formula	symmetry	theory	magnetic moment [μB per atom]
CuAuBr₄	No. 84	r2SCAN+rVV10	0.00